compound & space group & theory & remark & formation energy per atom [eV/atom] & measured \\
\hline
monoclinic ordered BaI$_{0.25}$Cl$_{1.75}$ & No. 6 & PBE+D3(BJ) & - & -2.7 & - \\
GaInAsSb & R3m & SCAN & doubtful: it includes the strain energy of another functional's geometry & -0.2 & - \\
monoclinic ordered Sn$_{0.25}$Ge$_{0.125}$Si$_{0.625}$ & No. 6 & LDA & - & 0.1 & - \\
GeSe & Ibam & rev-vdW-DF2 & - & -0.2 & GeSe (Pnma): formation enthalpy -50.3 kJ/mol (298.15 K, fluorine combustion calorimetry) \\